crystal  system  method  remark  molecular E_ads, negative for exothermic adsorption [eV]
a-SiO₂ with an OH site density of 4.1 sites/nm²  dicarbonyl(cyclopentadienyl)(ethyl)ruthenium adsorbed, in-plane cell area 1.45 nm²  HSE06-D3(BJ)//r2SCAN+rVV10  not checked against measurements; one patch of a glass that a learned potential made; the slab has a lower form  -1.16
bare W(110)  MoCl5 adsorbed on a full inhibitor layer of hexanethiol (bound by HexSH → C6H13S* + ½ H2; 6.1 per nm²), less one molecule per cell,, 1.48 nm² cell  r2SCAN+rVV10  not checked against measurements; it binds more strongly between the inhibitors; the adsorbed precursor is ionized, so this holds only at about one per cell; the reference layer relaxed to a lower form  -1.81
bare ruthenium(0001)  isopropoxodimethylaluminium adsorbed on a full inhibitor layer of bis(dimethylamino)dimethylsilane (bound by SiMe2(NMe2)2 → SiC6H17N2* + ½ H2; 1.9 per nm²), less one molecule per cell,, in-plane cell area 1.57 nm²  rev-vdW-DF2//r2SCAN+rVV10  not checked against measurements  -1.94
amorphous Si3N4 with 4.3 NH2 and 4.3 NH per nm²  Mo(CO)6 adsorbed on a full inhibitor layer of benzenethiol (bound by PhSH + NH2* → C6H5S* + NH3; 3.4 per nm²), less one molecule per cell,, 1.16 nm² cell  r2SCAN+rVV10  not checked against measurements; one patch of a glass that a learned potential made; the slab has a lower form  -0.49
a-Al₂O₃ with an OH site density of 7.2 sites/nm²  trimethylaluminium adsorbed on a full inhibitor layer of (dimethylamino)trimethylsilane (bound by SiMe3(NMe2) + H* → SiC3H9* + C2H7N; 2.7 per nm²), less one molecule per cell,, in-plane cell area 1.11 nm²  ωB97M-V//r2SCAN+rVV10  not checked against measurements; one patch of a glass that a learned potential made; the slab has a lower form  -1.82
a-HfO₂ with an OH site density of 6.7 sites/nm²  HfI4 adsorbed on a full inhibitor layer of (dimethylamino)trimethylsilane (bound by SiMe3(NMe2) + H* → SiC3H9* + C2H7N; 2.5 per nm²), less one molecule per cell,, in-plane cell area 1.19 nm²  r2SCAN+rVV10  not checked against measurements; includes a rearrangement of the surface; it binds more strongly between the inhibitors; one patch of a glass that a learned potential made  -1.38
bare molybdenum(110)  Mo(CO)6 adsorbed on a full inhibitor layer of hexafluoroacetylacetone (enol) (bound by Hhfac → C5HO2F6* + ½ H2; 2.6 per nm²), in-plane cell area 1.54 nm²  r2SCAN+rVV10  not checked against measurements  -0.49
bare copper(111)  tetrakis(tert-butoxo)hafnium adsorbed on a full inhibitor layer of acetylacetone (enol) (bound by Hacac → C5H7O2* + ½ H2; 2.7 per nm²), less one molecule per cell,, in-plane cell area 1.48 nm²  optB88-vdW//r2SCAN+rVV10  not checked against measurements; the inhibitors move aside, over an unknown barrier  -1.35